Computed values

Si2Ta2TiZr (P4mm)
functional: PET-MAD-S 1.6 (machine-learned potential)
remark: without LO-TO splitting
highest optical phonon frequency at Γ: 379 cm-1

HfAu2 (I4/mmm), on the lattice of TiAu2
functional: DFT (LDA)
near-Fermi-level density of states (DOS, window half-width ≈ 0.2 eV): 0.402 states/eV per atom
average Fermi velocity: 2.991 10⁵ m/s

As3B2Ga (P3m1)
functional: DFT-PBEsol
mean atomic volume: 16 Å^3/atom

ordered CdS0.25Se0.75 (R3m), under biaxial strain of +2% in the (0001) plane
functional: Stillinger-Weber (force field)
remark: without LO-TO splitting
highest optical phonon frequency at Γ: 349 cm-1

LuGaAl2Se6 (R3m)
functional: AK13
hole eff. mass (directional harmonic avg.): 0.736 m_0

CsKSSb2Se3 (P1), -2.25% biaxial strain parallel to (001), zero out-of-plane strain
functional: DFT (LDA)
E(ε) − E(0): 3.369 meV/atom
average in-plane stress (tensile positive): -0.790 GPa

N3TiWZr (P-6)
functional: DFT (r2SCAN)
near-Fermi-level density of states (DOS, window half-width ≈ 0.2 eV): 0.510 states/eV per atom
direction-averaged Drude plasma frequency: 3.304 eV
in-plane Drude plasma frequency: 3.480 eV
c-axis Drude plasma frequency: 2.920 eV
direction-averaged ρλ: 15.25 10⁻¹⁶ Ω m²
in-plane ρλ product: 14.09 10⁻¹⁶ Ω m²

IrN2 (P21/c), -2.4% uniaxial strain along [010]
functional: DFT-PBEsol
remark: without LO-TO splitting
highest optical phonon frequency at Γ: 898 cm-1

Cu2LaLuO4 (P-3m1)
functional: SevenNet-l3i5+D3(BJ) (machine-learned potential)
mean atomic volume: 16 Å^3/atom

K4O6SSe (P3m1)
functional: r2SCAN+D3(BJ)
static k value: 7

GeLa2Rh3 (R-3m), -4.5% biaxial strain parallel to (0001), zero out-of-plane strain
functional: DFT-PBEsol
remark: without LO-TO splitting
highest optical phonon frequency at Γ: 316 cm-1

Al4CoPt3 (R3), at p = 3 GPa
functional: EAM (force field)
mean atomic volume: 15 Å^3/atom

Al4NiPtRh2 (R-3m)
functional: DFT (r2SCAN)
lattice parameter a: 4.208 Å
unit-cell edge length c: 20.65 Å
theoretical density: 8.925 g/cc
mean NN distance: 2.526 Å
minimum distance from Al to its nearest neighbors: 2.494 Å
maximum distance from Al to its first-shell neighbors: 3.082 Å

BaNi2Si2Y (P4mm)
functional: rev-vdW-DF2
near-Fermi-level density of states (DOS, window half-width ≈ 0.2 eV): 0.644 states/eV per atom

CaLaPb6 (Fm-3m)
functional: hybrid DFT (HSE06)
calculated energy band gap: 0.0 eV

CdNaRbS2 (I-4m2)
functional: TASK
average electron effective mass: 0.37 m_0

AgAlTi (Immm)
functional: hybrid DFT (HSE06)
near-Fermi-level density of states (DOS, window half-width ≈ 0.2 eV): 0.679 states/eV per atom

3R-indium monoselenide, +4.5% shear deformation between [1-100] and [0001]
functional: DD-RSH-CAM
calculated energy band gap: 1.5 eV
experimental value: unstrained InSe (γ, R3m): band gap = 1.25 eV (single crystal, 298 K, PL peak energy, exfoliated multilayer flake about 20 nm thick, photoluminescence)

Bi5O12SbW (P1), +4.5% biaxial strain parallel to (010), zero out-of-plane strain
functional: mTASK
calculated lowest direct bandgap: 3.497 eV

AlGeN2Ti4 (P-6m2)
functional: DFT-PBEsol
remark: without LO-TO splitting
highest optical phonon frequency at Γ: 610 cm-1

FeInIrZr (F-43m)
functional: PET-OMat-S (machine-learned potential)
Hill-averaged shear modulus GH: 70.54 GPa
Young's modulus (Voigt–Reuss–Hill average): 183.4 GPa
elastic stiffness c11: 221.0 GPa
elastic stiffness c12: 118.4 GPa
elastic stiffness c44: 87.32 GPa
Poisson's ratio (Hill): 0.300

BiBr5Cs2IIn (P1)
functional: DFT (r2SCAN)
remark: doubtful
bulk elastic modulus: 15 GPa

Ti3SeS5 (R3)
functional: r2SCAN+D3(BJ)
theoretical density: 3.611 g/cc
mean NN distance: 2.425 Å
lattice parameter a: 5.932 Å
unit-cell edge length c: 17.33 Å
Ti-site bond length averaged over the 6 nearest neighbours: 2.437 Å

B2Pd3 (R-3c)
functional: DFT-PBEsol
resistivity ρ at 300 K: 17 μΩ·cm

CuIr2Sc4 (R-3m)
functional: r2SCAN+SOC
E_f: -0.8 eV per atom

Ag2InBO4 (I-4)
functional: hybrid DFT (HSE06)
E_f: -1.2 eV per atom

A15 SnZr3 (Pm-3n)
functional: PET-OMAD-S (machine-learned potential)
bulk elastic modulus: 95 GPa

O4ScW (Cmmm)
functional: hybrid DFT (HSE06)
E_f: -2.7 eV per atom

Au2SnSrZn (I-4m2)
functional: r2SCAN+SOC
near-Fermi-level density of states (DOS, window half-width ≈ 0.2 eV): 0.474 states/eV per atom

β-cristobalite aluminum orthophosphate
functional: PBE0-1/3
calculated lowest direct bandgap: 8.769 eV

Zr2TiZn (P4/mmm)
functional: PET-MAD-S 1.6 (machine-learned potential)
remark: doubtful: it relaxed to a cell whose proportions differ from the given one's by over 8%; without LO-TO splitting
highest optical phonon frequency at Γ: 198 cm-1

AsSScSe3 (P1)
functional: DFT-PBEsol
remark: without LO-TO splitting
highest optical phonon frequency at Γ: 405 cm-1